Computed values

amorphous gallium-zinc oxide (1:1 Ga:Zn), O atom (bonded to 1 Ga and 3 Zn; 3.63 Å from the defect) at interstitial H (charge +1; as a hydroxyl; nearest metals Ga at 2.3 Å, Ga at 2.3 Å, Zn at 2.4 Å, Ga at 2.7 Å and Zn at 3.0 Å)
functional: DFT (r2SCAN)
remark: such values missed their lab check; a learned potential made the glass; includes a lasting rearrangement of the glass
¹⁷O QCC (C_Q): -1.91 MHz
asymmetry parameter of the nuclear quadrupole interaction: 0.07

amorphous InGaZnO_x (In/Ga/Zn molar ratio 2/3/1), O atom (bonded to 2 In and 1 Ga; 2.82 Å from the defect) at an O vacancy holding one H (charge -1; as H on metal; the missing O was bonded to 2 In, 1 Ga and 1 Zn; nearest metals In at 1.7 Å, Zn at 2.2 Å, Ga at 2.3 Å, In at 3.1 Å and Ga at 3.4 Å)
functional: HSE06 on r2SCAN geometries
remark: such values missed their lab check; a learned potential made the glass; it may ionize in a larger cell; metals trap two of the electrons, and in HSE06 such forms are almost never as stable as charge +1; the sign means little, as η is near 1
¹⁷O QCC (C_Q): 5.17 MHz